Simulation summary

Compound & Space group & Functional & Magnetization M [μ_B/atom] \\
\hline
Rb2NiAs2 & Cmcm & r2SCAN meta-GGA & 0.00 \\